DFT results

Crystal	Case	Method	Remark	Result
AlN (0001)–TaAl3 interface	-	r²SCAN with HSE06 band edges	this method failed its lab check	electron Schottky barrier 2.93 eV; hole Schottky barrier 2.67 eV
β-Ga2O3 (010)–TaB interface	-	r²SCAN with HSE06 band edges	this method failed its lab check	electron Schottky barrier 0.04 eV; hole Schottky barrier 4.14 eV
O-terminated diamond (110)–GdB2 interface	-	r²SCAN	-	interface energy E_int -4.83 J/m^2
Si (110)–CoSi2 interface, with segregated Te	-	r²SCAN	-	interface energy E_int 1.30 J/m^2
Cu2ZnSiTe4 (103) covered by Ti3Al (20-21)	-	r²SCAN+rVV10 with HSE06 band edges	this method failed a lab check: a barrier's change between two metals on one substrate	electron Schottky barrier 0.44 eV; hole Schottky barrier 0.43 eV
GaOs on amorphous Al2O3	-	r²SCAN	a learned potential made the glass; this method failed a lab check: effective work function on HfO₂	effective work function 4.063 eV
Li3N (10-10)/ZnAs (100) stack	-	r²SCAN+rVV10	-	work of separation per unit area 0.57 J/m^2; shortest interatomic distance across the interface 2.61 angstrom; interface dipole (ID) -1.66 eV
Mo3S4 on 6H-SiC(0001)	-	r²SCAN	-	interface energy E_int 2.08 J/m^2
cubic C (110)/NiAl (110) stack	-	r²SCAN+rVV10	an idealized interface; this method failed its lab check	inverse interface capacitance (electronic and ionic response) -4.2 m²/F; additional equivalent oxide thickness (EOT) including ionic relaxation -1.5 angstrom
TiP2S6 (100) covered by VB (001)	-	r²SCAN+rVV10 with HSE06 band edges	this method failed a lab check: a barrier's change between two metals on one substrate	electron Schottky barrier 0.65 eV; hole Schottky barrier 1.68 eV
O-terminated diamond (001)–NbIr interface	-	r²SCAN with HSE06 band edges	this method failed its lab check	electron Schottky barrier 3.16 eV; hole Schottky barrier 2.13 eV
amorphous SiO2/largely crystalline HfO2 with an oxide layer of Ac, at 3.6×10¹⁴ cations/cm²	-	r²SCAN	a learned potential made the glass; this method failed its lab check	V_t shift -0.321 V; increase in stack thickness 1.689 angstrom; relative energy per cation (crystalline oxide = 0) -0.985 eV
3C-SiC (110)–ZrVSi interface	-	r²SCAN	-	interface energy E_int 2.20 J/m^2
O as an interstitial at the interface of NiGe(212) on Ge(001)	1.55×10¹⁴ per cm²	HSE06	another sort of site lies lower; the contact is strongly strained; an idealized interface; the same calculation in r2SCAN failed its lab check	energy of the interstitial configuration in the interior of germanium, measured from the primary interface site 0.70 eV; E(interstitial at interface) − E(main interface site) 0.00 eV; energy of an interstitial in bulk NiGe relative to the main interface site 2.08 eV
As impurity on the Si site at the interface between C54-phase TiSi2(311) and Si(111)	impurity sheet density 1.3×10¹⁴ cm⁻²	r²SCAN	the contact is strongly strained; an idealized interface; this method failed its lab check	site energy w.r.t. the main interface site (substitutional, bulk-like Si) 0.80 eV; energy at the substitutional site in the sixth Si atomic layer relative to the main interface site 0.73 eV; substitutional impurity energy in the third atomic plane of silicon, referenced to the principal interface site 0.47 eV; substitutional impurity energy in the first atomic plane of silicon, referenced to the principal interfacial site 0.11 eV; ΔE of X_Si in the first C54-TiSi2 atomic layer vs. the main interface site 0.00 eV; ΔE(X_Si, bulk C54-TiSi2), referenced to the main interface site 0.19 eV
crystalline MoSc on amorphous Al2O3	-	r²SCAN	a learned potential made the glass	work function of the separated electrode 3.204 eV; unrelaxed W_sep 3.988 J/m^2